Formula  Space group  Case  Functional  Remark  Result  experiment
Al₆CuNi₃Pt₂  Cm  substitutional silver on the platinum site (next to 8 Al, 1 Cu, 4 Ni and 1 Pt), 1/6 substitution  hybrid DFT (HSE06)  -  density of states N(E) averaged over approximately EF ± 0.4 eV 0.208 states/eV per atom  -
V3Se4  C2/m  (010) surface, 5.0 Å film  DFT (r2SCAN)  not the ground state; doubtful: this method may have relaxed the cell to another structure than the given one  surface energy per unit area 0.80 J m⁻²  -
Na₂CsH₂F  Immm  neutral vacancy on the sodium sublattice, 30 atoms per supercell, pure elements as reference  SevenNet-0 (machine-learned potential)  doubtful: it relaxed to a cell whose proportions differ from the given one's by over 8%  formation energy E_f 1.63 eV  -
AlGa₅As₂Sb₄  Pmm2  substitutional bismuth on the antimony site (site 4 of 4), 1/8 substitution  r2SCAN+rVV10  -  substitution energy E_sub 0.58 eV  -
In₃Co₂  P-3m1  neutral vacancy on the indium sublattice (11-fold site), 30-atom supercell, In-rich conditions  MACE-MPA-0 (machine-learned potential)  -  formation energy E_f 1.83 eV  -
WTl₂Cl₄Br₂  C2/m  neutral chlorine-on-bromine antisite defect, simulation box of 36 atoms  DFT (r2SCAN)  -  mean outward relaxation of the nearest neighbours around the defect -0.037 angstrom; largest displacement of a host atom 0.064 angstrom  -
TcNa₄O₅  I4  substitutional manganese on the sodium site, 1/12 substitution  DFT (r2SCAN)  doubtful  spin polarization P close to the Fermi level 98.41 %; net spin magnetisation per cell 1 μ_B  -
Ca3Mg2Al7  C2/m  (100) surface, 4.6 Å film  DFT (r2SCAN)  -  computed band gap 0.00 eV  -
Al₆Cu₂Ru(10-10)  P-3m1  slab thickness = 10.5 Å  optB88-vdW  doubtful: it includes the strain energy of another functional's geometry  surface energy per unit area 1.55 J m⁻²  -
La3Pd2NiSn3  P-62m  (10-10) surface, 19.7 Å film  r2SCAN+rVV10  -  work function 2.76 eV  -
Rh₂PtS₄  I4₁/amd  neutral xenon interstitial defect, simulation box of 28 atoms  DFT (r2SCAN)  -  density of states N(E) averaged over approximately EF ± 0.4 eV 0.372 states/eV per atom  -
ZnMgO₂  P3m1  neutral vacancy on the oxygen sublattice (site 4 of 6), simulation box of 36 atoms  rSCAN  -  computed largest energy gap near the Fermi level 1.413 eV; computed energy of the lowest unoccupied state relative to the highest occupied state 1.413 eV  Mg0.5Zn0.5O (alloy): band gap 4.5 eV (film, metastable solid solution)
Zn₃CdMgTe₅(010)  Cm  slab thickness = 4.4 Å  DFT-PBEsol  -  computed smallest direct gap 2.365 eV  -
KScIn2Br6  R3  Pb substituting for In (site 2 of 2), 1 in 6  DFT (r2SCAN)  -  substitution energy E_sub 1.20 eV  -
Ga2Al3P5  Cm  -  PET-OMat-S (machine-learned potential)  -  cell volume per atom 20.9 Å^3/atom  -
Pt₃Ru₂  R-3m  -  DFT-PBEsol  without LO-TO splitting  maximum zone-center phonon frequency (no LO-TO splitting) 270 cm⁻¹  -
Ga₃IrCa  I4mm  neutral vacancy on the gallium sublattice (5-fold site), simulation box of 25 atoms  DFT (r2SCAN)  -  density of states N(E) averaged over approximately EF ± 0.4 eV 0.445 states/eV per atom  -
Ag2HgGeS2Te2  C2  -  DFT (r2SCAN)  -  G_VRH 14.27 GPa; modulus of elasticity (Hill average) 38.55 GPa; VRH Poisson's ratio 0.351; longitudinal sound speed in the polycrystalline material 3.165 km/s; polycrystalline shear wave velocity 1.518 km/s; Debye temperature (elastic) 169.2 K  -
TaP (tantalum phosphide)  I4₁md  substitutional boron on the phosphorus site, 1/18 substitution  DFT-PBEsol  doubtful  substitution energy E_sub 2.25 eV  -
In₄CuNi(101)  P4/mmm  slab thickness = 7.1 Å  DFT-PBEsol  -  density of states N(E) averaged over approximately EF ± 0.2 eV 0.507 states/eV per atom  -
Ag₃Pd₂Mg₄(10-10)  P-3m1  slab thickness = 3.9 Å  DFT (r2SCAN)  -  average distance from each atom to its closest neighbor 2.591 angstrom; separation of the film's two opposite outermost atomic planes 3.213 angstrom; minimum distance between any two atoms 2.496 angstrom  -
LiMnBO3  P-6  neutral F interstitial, 36-atom cell, from the pure elements  DFT-PBEsol  not the ground state  formation energy E_f -2.28 eV  -
GaPtTi(11-20)  P6₃/mmc  slab thickness = 6.5 Å  TM  -  density of states N(E) averaged over approximately EF ± 0.2 eV 0.986 states/eV per atom  -
Cu₃NiSr₂Si₂(11-20)  P3m1  slab thickness = 8.1 Å  r2SCAN+rVV10  -  surface energy per unit area 1.28 J m⁻²  -
Tl₂YNaCl₆  R-3  -  PET-OMat-S (machine-learned potential)  -  wavenumber of the lowest-lying optical phonon at the Brillouin zone centre (negative if imaginary) 25.52 cm⁻¹  -
GaPt₆Ti  P4/mmm  -  DFT-PBEsol  -  cell volume per atom 14.8 Å^3/atom  -
Pb₈S₂Te₅Se  P2/m  -  hybrid DFT (HSE06)  -  formation energy from the elements -0.49 eV atom⁻¹  -
In5AlAs4P2  P1  -  hybrid DFT (HSE06)  -  cell volume per atom 26.4 Å^3/atom  -
La3Co3Bi  P63/m  (0001) surface, 8.5 Å film  SevenNet-l3i5 (machine-learned potential)  -  surface energy per unit area 0.71 J m⁻²  -
Al₃GaP₂Sb₂  Cm  substitutional germanium on the antimony site (site 2 of 2), 1/12 substitution  DFT (r2SCAN)  -  lattice parameter along the a axis 13.59 angstrom; cell length b 4.056 angstrom; cell length c 7.150 angstrom; doped-site bond distance d_avg, averaged over the 4 nearest neighbours 2.460 angstrom; per-atom volume change ΔV/V0 -1.025 %  -
cadmium germanium phosphide chalcopyrite  -  substitutional bismuth on the phosphorus site, 1/16 substitution  SCAN+rVV10  doubtful: it includes the strain energy of another functional's geometry  substitution energy E_sub 1.21 eV  -
AlAg₂BaSe₄(001)  I222  slab thickness = 12.0 Å  r2SCAN+SOC  doubtful: it includes the strain energy of another functional's geometry  surface energy per unit area 0.35 J m⁻²  -